crystal, space group, case, theory, remark, result
Ta4WRu3, I4/mmm, "neutral Ta vacancy, 32-atom cell", r2SCAN, -, density of states within about 0.4 eV of the Fermi level 0.543 states/eV per atom
Co1 Ni2 Pt1, P4/mmm, "Fe dopant on a Ni site, 25% Fe", WC, -, density of states within about 0.4 eV of the Fermi level 1.164 states/eV per atom; spin polarisation near the Fermi level -50.31 %; net spin moment of the cell 8.937 μB; largest spin moment on one atom 2.783 μB
FeInGaO4, Imma, "neutral Ga-on-Fe antisite, 28-atom cell", HSE06, -, density of states within about 0.4 eV of the Fermi level 0.044 states/eV per atom; spin polarisation near the Fermi level -4.03 %; net spin moment of the cell 12.05 μB; largest spin moment on one atom 3.624 μB
C7 N1 Ta4 Ti4, Fdd2, far pair, HSE06, -, density of states within about 0.4 eV of the Fermi level 0.231 states/eV per atom
Al2 Ga6 N7 P1, P3m1, "As dopant on a N site (site 3 of 7), 14.3% As", HSE06, -, density of states within about 0.4 eV of the Fermi level 0.047 states/eV per atom
Nb1 S8 W3, Pm, "Cl dopant on a S site (site 7 of 8), 1 in 32", rev-vdW-DF2, -, density of states within about 0.4 eV of the Fermi level 0.234 states/eV per atom
Al1 Cr6 P1, Pm3̄, "neutral Cr-on-Al antisite defect, 32-atom cell", LDA, -, density of states within about 0.4 eV of the Fermi level 0.799 states/eV per atom
Ag2 S6 Sb1 V3, P31m, "P dopant on a S site (3-fold site), 1 in 18", HSE06, -, density of states within about 0.4 eV of the Fermi level 0.394 states/eV per atom
Bi1 Cr4 Se8, R3̄m, -, LDA, -, density of states within about 0.4 eV of the Fermi level 0.527 states/eV per atom; spin polarisation near the Fermi level 81.05 %; largest spin moment on one atom 2.971 μB
MgScAu, P-62m, "Ag substituting for Au (next to 3 Mg and 6 Sc), 1 in 9", HSE06, -, density of states within about 0.4 eV of the Fermi level 0.659 states/eV per atom
W2Fe3Si, P63/mmc, -, r2SCAN, -, density of states within about 0.4 eV of the Fermi level 0.548 states/eV per atom; spin polarisation near the Fermi level 8.52 %; largest spin moment on one atom 2.478 μB
LaPdCuSn2, Cmme, "Pt substituting for Pd, 1 in 6", SG4, -, density of states within about 0.4 eV of the Fermi level 0.451 states/eV per atom
Hf3 Se8 Ta1, P3̄m1, "neutral Se vacancy (site 1 of 4), 36-atom cell", HSE06+D3(BJ), -, density of states within about 0.4 eV of the Fermi level 0.324 states/eV per atom
osbornite (TiN), -, -, PBEsol, -, density of states within about 0.4 eV of the Fermi level 0.404 states/eV per atom
Ru2 V1 Zn1, Fm3̄m, -, r2SCAN+SOC, -, density of states within about 0.4 eV of the Fermi level 0.784 states/eV per atom
Mo12 Pt1 Si3, Pmmm, "neutral Mo vacancy (site 5 of 5), 32-atom cell", HISS, -, density of states within about 0.4 eV of the Fermi level 0.430 states/eV per atom
Ag9 Al2 Zn1, P4/mmm, "Cu dopant on an Ag site (site 3 of 4), 1 in 18", r2SCAN+SOC, -, density of states within about 0.4 eV of the Fermi level 0.278 states/eV per atom
Hf2NbS3Te3, P3m1, "Bi substituting for Te (site 2 of 3), 1 in 12", OFR2, -, density of states within about 0.4 eV of the Fermi level 0.446 states/eV per atom
Cu2 Ga2 Mg1 Sc1, P3̄m1, -, PBEsol, -, density of states within about 0.4 eV of the Fermi level 0.422 states/eV per atom
Ge5 Pb1 Rh8 Si2, Pm, far pair, WC, -, density of states within about 0.4 eV of the Fermi level 0.466 states/eV per atom
cubic Pt₃Al, -, "Na dopant on an Al site, 1 in 8", HSE06, -, density of states within about 0.4 eV of the Fermi level 0.519 states/eV per atom
O1 Sc2 Zr1, Cmmm, "neutral Xe at an interstitial site, 36-atom cell", HSE06, -, density of states within about 0.4 eV of the Fermi level 0.528 states/eV per atom
Hf3 N8 Nb2 Zr3, C2/m, "neutral C at an interstitial site, 48-atom cell", r2SCAN+SOC, -, density of states within about 0.4 eV of the Fermi level 0.296 states/eV per atom
LaCu2Zn2, I4/mmm, "Co substituting for Cu, 1 in 10", HISS, -, density of states within about 0.4 eV of the Fermi level 0.479 states/eV per atom
Al3 Au1 La3, C2/m, "neutral La vacancy (next to 6 Al, 2 Au and 3 La), 42-atom cell", HSE06, -, density of states within about 0.4 eV of the Fermi level 0.522 states/eV per atom
Cu3Au-type PdCu₃, -, "Sn dopant on a Pd site, 1 in 8", PBEsol, -, density of states within about 0.4 eV of the Fermi level 0.297 states/eV per atom
Fe5 Mn1 Ni3 Pd1, P4mm, "Al dopant on a Ni site (site 2 of 3), 16.7% Al", PBEsol, doubtful, density of states within about 0.4 eV of the Fermi level 0.934 states/eV per atom; spin polarisation near the Fermi level -18.82 %; net spin moment of the cell 23.12 μB; largest spin moment on one atom 2.705 μB
Li1 O6 Ru1 Sr2, P2₁/c, "Na dopant on a Sr site, 1 in 8", HSE06, -, density of states within about 0.4 eV of the Fermi level 0.028 states/eV per atom; spin polarisation near the Fermi level 61.76 %; net spin moment of the cell 3 μB; largest spin moment on one atom 0.531 μB
Al2 C3 N3 Ti8, P3̄m1, "O dopant on a N site (site 2 of 2), 16.7% O", LDA, -, density of states within about 0.4 eV of the Fermi level 0.376 states/eV per atom
As1 Cu1 Ge1 Zr1, P4/nmm, -, SG4, -, density of states within about 0.4 eV of the Fermi level 0.194 states/eV per atom
Ir1 Mg3 Pt2 Y3, P31m, -, HSE12s, -, density of states within about 0.4 eV of the Fermi level 0.572 states/eV per atom
Cu4 Mo1 O10 S1, Cm, -, vdW-DF-C09, -, density of states within about 0.4 eV of the Fermi level 0.417 states/eV per atom